r²SCAN run on YHfTaO6 (P-1) finished: calculated bandgap = 4.42 eV
HSE run on K2AuP (Cmcm) finished: calculated bandgap = 1.48 eV
HSE run on KNbS2 (P63/mmc) finished: calculated bandgap = 1.28 eV
HSE run on CdTe (P6422) finished: calculated bandgap = 0.85 eV [observed: CdTe (phase not stated): band gap = 1.44 eV (298 K, one of two phases listed, phase not identified)]
r²SCAN run on Pa2V (P6/mmm) finished: calculated bandgap = 0.00 eV
r²SCAN run on GdPt6Tl (Fm-3m) finished: calculated bandgap = 0.00 eV
HSE run on BeHF (Cmcm) finished: calculated bandgap = 7.66 eV
r2SCAN+U run on Na3TiCl6 (P21/c) finished: calculated bandgap = 1.74 eV
DD-r2SCANH with spin-orbit coupling run on NaLi2ScBr6 (C2) finished: calculated bandgap = 5.90 eV
DD-r2SCANH with spin-orbit coupling run on cooperite (PtS) finished: calculated bandgap = 1.19 eV [observed: band gap = 0.64 eV (tetragonal, B17, polycrystal, thermal gap, p-type)]
GGA-PBE run on Fe2O2(CO3) (Imm2) finished: calculated bandgap = 1.04 eV
HSE run on AlAsO4 (C2221) finished: calculated bandgap = 6.23 eV